DFT results

r2SCAN meta-GGA run on ReRuOs [P21/m], (012) surface finished: surface energy = 3.57 J/m²
r2SCAN meta-GGA run on orthorhombic YTcRu(100) [Cmcm] finished: surface energy = 1.98 J/m²
r2SCAN meta-GGA run on monoclinic Ba9La2Ti12O36(110) [Cm] finished: surface energy = 0.98 J/m²
r2SCAN meta-GGA run on orthorhombic MgAlB4(013) [Immm] finished: surface energy = 2.07 J/m²
r2SCAN meta-GGA run on tetragonal Na4Pd2O(107) [I4/mmm] (remark: perhaps lowered by a distortion) finished: surface energy = 0.47 J/m²
r2SCAN meta-GGA run on rhombohedral Hf6O(0001) [R-3] finished: surface energy = 1.83 J/m²
r2SCAN meta-GGA run on rhombohedral Re4Al3(14-50) [R-3] finished: surface energy = 1.93 J/m²
r2SCAN meta-GGA run on orthorhombic PbW2Re2O12(120) [Fmmm] finished: surface energy = 0.96 J/m²
r²SCAN+rVV10 run on tetragonal HgZn3Te4(001) [I-42m] finished: surface energy = 0.51 J/m²
r2SCAN meta-GGA run on tetragonal SrBiCoTiO6(001) [P4mm] (remark: may be polar) finished: surface energy = 0.92 J/m²
r2SCAN meta-GGA run on RaZnCl2F2 [Cmc21], (010) surface finished: surface energy = 0.19 J/m²
r2SCAN meta-GGA run on cubic CaLa3Te4(100) [Pm-3m] finished: surface energy = 0.45 J/m²
r2SCAN meta-GGA run on orthorhombic boron oxyfluoride(010) [Pca21] finished: surface energy = 0.03 J/m²
r²SCAN+rVV10 run on tetragonal trifluorosulfonium tetrafluoroborate(201) [P-4] finished: surface energy = 0.08 J/m²
r2SCAN meta-GGA run on tetragonal ErNiZnSi2(101) [P4/nmm], NSP calculation finished: surface energy = 1.45 J/m²
r²SCAN+rVV10 run on trigonal CaSn2S2(10-10) [P-3m1] (remark: perhaps lowered by a distortion) finished: surface energy = 0.55 J/m²
r2SCAN meta-GGA run on chalcopyrite magnesium silicon arsenide(102) [I-42d] finished: surface energy = 0.75 J/m²
r²SCAN+U run on rhombohedral calcium manganate(01-12) [R-3] finished: surface energy = 1.00 J/m²
r²SCAN+rVV10 run on rhombohedral Pb2SeS(11-26) [R-3m] finished: surface energy = 0.47 J/m²
r2SCAN meta-GGA run on orthorhombic Tl2Au4S3(101) [Pmmn] finished: surface energy = 0.29 J/m²
r2SCAN meta-GGA run on LiZn5Sn5VN12 [Pc], (011) surface (remark: may be polar) finished: surface energy = 1.58 J/m²
r2SCAN meta-GGA run on rhombohedral KSr2P(0001) [R-3m] finished: surface energy = 0.20 J/m²
r2SCAN meta-GGA run on SiC [Pbca], (001) surface finished: surface energy = 2.86 J/m² [measured: SiC (hexagonal, P63mc): mean surface energy 3 J/m²]
r²SCAN+rVV10 run on hexagonal BaHg2Te3(10-10) [P-62m] finished: surface energy = 0.21 J/m²